| compound | space group | theory | result |
|---|---|---|---|
| Y(IO3)2Cl | R-3m, no. 166 | r2SCANh | calculated smallest direct gap 4.14 eV; crystallographic density Dx 4.07 g/cm^3; energy relative to the most stable decomposition products 20 meV/atom |
| KBPO4F | Cc, no. 9 | DFT-HSE06 | calculated smallest direct gap 8.24 eV |
| Cs3LaBr6 | C2/c, no. 15 | DFT-HSE06 | calculated smallest direct gap 5.37 eV |
| LiHSO4 | P1, no. 1 | DFT-HSE06 | calculated smallest direct gap 8.00 eV |